Crystal & Space group & Method & Energy above hull [meV/atom] & Cohesive energy [eV/atom] & Density [g/cm³] \\
\hline
MnTiSe3 & C2/m & r²SCAN & 105 & 4.15 & 5.05 \\